First-principles data

crystal & system & method & remark & result \\
\hline
antiparallel bilayer of PtSe2 on GaSe sliding from AbbA BaC to AbbA CbA stacking & stacking sequence read from the bottom up, capital letters denote anions, lattice-matched by strain & LDA & not checked against measurements & peak interlayer shear stress (out of AbbA CbA stacking) 565 MPa \\
antiparallel bilayer of CdI2-type PbCl2 on InSe sliding from AbbA BaC to AbbA CbA stacking & stacking sequence read from the bottom up, capital letters denote anions, lattice-matched by strain & LDA & not checked against measurements & peak interlayer shear stress (out of AbbA BaC stacking) 291 MPa \\
a bilayer of PtSSe (S-Pt-Se from the bottom) on H-MoTe2 sliding from AbA BaC to AbA CbA stacking & sites lettered from the bottom, anions in capitals, strained to a common lattice & LDA & not checked against measurements & peak interlayer shear stress (out of AbA CbA stacking) 897 MPa \\
a parallel bilayer of BN sliding from Ab Bc to Ab Ca stacking & at -1% biaxial strain, sites lettered from the bottom, anions in capitals & r2SCAN+rVV10 & not checked against measurements & peak interlayer shear stress 285 MPa; 2D elastic constant C11 of one layer 324.7 N/m; 2D elastic constant C12 of one layer 77.5 N/m \\
parallel bilayer of CdI2-type ZnCl2 on H-MoTe2 sliding from AbA BcA to AbA CaB stacking & stacking sequence read from the bottom up, capital letters denote anions, lattice-matched by strain & r2SCAN+rVV10 & not checked against measurements; rough, as the fitted sliding curve is poor; the shear stress is rough & peak interlayer shear stress (out of AbA BcA stacking) 303 MPa \\
an antiparallel bilayer of SnSe2 on ZrSe2 sliding from AbC AcB to AbC BaC stacking & sites lettered from the bottom, anions in capitals, strained to a common lattice & LDA & not checked against measurements & peak interlayer shear stress (out of AbC AcB stacking) 476 MPa \\
a parallel bilayer of MoS2 sliding from AbA BcB to AbA CaC stacking & at +4% biaxial strain, sites lettered from the bottom, anions in capitals & r2SCAN+rVV10 & not checked against measurements & peak interlayer shear stress 477 MPa; 2D elastic constant C11 of one layer 108.7 N/m; 2D elastic constant C12 of one layer 28.0 N/m \\
bilayer of WSSe (S-W-Se from the bottom) on MoSSe (S-Mo-Se from the bottom) sliding from AbA BaB to AbA CbC stacking & stacking sequence read from the bottom up, capital letters denote anions, lattice-matched by strain & LDA & not checked against measurements & peak interlayer shear stress (out of AbA BaB stacking) 788 MPa \\
a parallel bilayer of WS2 sliding from AbA BcB to AbA CaC stacking & at -4% biaxial strain, sites lettered from the bottom, anions in capitals & r2SCAN+rVV10 & not checked against measurements & peak interlayer shear stress 415 MPa; 2D elastic constant C11 of one layer 212.5 N/m; 2D elastic constant C12 of one layer 44.4 N/m \\
2L WSe$_2$ (R-type, AbA BcB → AbA CaC sliding) & biaxial strain of -2%, stacking sequence read from the bottom up, capital letters denote anions & r2SCAN+rVV10 & not checked against measurements & peak interlayer shear stress 393 MPa; 2D elastic constant C11 of one layer 153.5 N/m; 2D elastic constant C12 of one layer 28.9 N/m \\
antiparallel bilayer of SnS2 on H-MoTe2 sliding from AbA BaC to AbA CbA stacking & stacking sequence read from the bottom up, capital letters denote anions, lattice-matched by strain & LDA & not checked against measurements & peak interlayer shear stress (out of AbA BaC stacking) 739 MPa \\
antiparallel-stacked PtSe$_2$ bilayer (interlayer sliding, AbC AcB → AbC BaC) & biaxial strain of -4%, stacking sequence read from the bottom up, capital letters denote anions & r2SCAN+rVV10 & not checked against measurements & peak interlayer shear stress 401 MPa; 2D elastic constant C11 of one layer 88.8 N/m; 2D elastic constant C12 of one layer 30.5 N/m \\
parallel-oriented vdW heterobilayer of CdBr$_2$ on InSe whose stacking order changes from AbbA BcA to AbbA CaB by in-plane translation & stacking sequence read from the bottom up, capital letters denote anions, lattice-matched by strain & LDA & not checked against measurements & peak interlayer shear stress (out of AbbA BcA stacking) 259 MPa \\
antiparallel-stacked ZrSe$_2$ bilayer (interlayer sliding, AbC AcB → AbC BaC) & biaxial strain of +4%, stacking sequence read from the bottom up, capital letters denote anions & r2SCAN+rVV10 & not checked against measurements & peak interlayer shear stress 233 MPa; 2D elastic constant C11 of one layer 56.6 N/m; 2D elastic constant C12 of one layer 6.7 N/m \\
an antiparallel bilayer of HfS2 on GaS sliding from AbbA BaC to AbbA CbA stacking & sites lettered from the bottom, anions in capitals, strained to a common lattice & r2SCAN+rVV10 & not checked against measurements; the shear stress is rough & peak interlayer shear stress (out of AbbA CbA stacking) 371 MPa \\
bilayer of MoSSe (S-Mo-Se from the bottom) on WSe2 sliding from AbA BcB to AbA CaC stacking & stacking sequence read from the bottom up, capital letters denote anions, lattice-matched by strain & LDA & not checked against measurements & peak interlayer shear stress (out of AbA BcB stacking) 776 MPa \\
bilayer of H-WSTe (S-W-Te from the bottom) on MoSe2 sliding from AbA BcB to AbA CaC stacking & stacking sequence read from the bottom up, capital letters denote anions, lattice-matched by strain & LDA & not checked against measurements & peak interlayer shear stress (out of AbA BcB stacking) 723 MPa \\
antiparallel-stacked PtS$_2$ bilayer (interlayer sliding, AbC AcB → AbC BaC) & biaxial strain of +2%, stacking sequence read from the bottom up, capital letters denote anions & r2SCAN+rVV10 & not checked against measurements & peak interlayer shear stress 547 MPa; 2D elastic constant C11 of one layer 90.8 N/m; 2D elastic constant C12 of one layer 20.3 N/m \\
antiparallel bilayer of GaS on H-MoTe2 sliding from AbA BaaB to AbA CbbC stacking & stacking sequence read from the bottom up, capital letters denote anions, lattice-matched by strain & LDA & not checked against measurements & peak interlayer shear stress (out of AbA BaaB stacking) 509 MPa \\
parallel bilayer of MgCl2 on H-MoTe2 sliding from AbA BcA to AbA CaB stacking & stacking sequence read from the bottom up, capital letters denote anions, lattice-matched by strain & LDA & not checked against measurements & peak interlayer shear stress (out of AbA BcA stacking) 296 MPa \\
parallel-oriented vdW heterobilayer of ZrSe$_2$ on GaSe whose stacking order changes from AbbA BcA to AbbA CaB by in-plane translation & stacking sequence read from the bottom up, capital letters denote anions, lattice-matched by strain & r2SCAN+rVV10 & not checked against measurements; the shear stress is rough & peak interlayer shear stress (out of AbbA BcA stacking) 353 MPa \\